Calculated properties

formula & space group & theory & remark & highest-frequency Γ mode without LO–TO splitting [cm⁻¹] \\
\hline
La3O4Br & P4/mmm, no. 123 & r2SCAN & without LO-TO splitting & 521 \\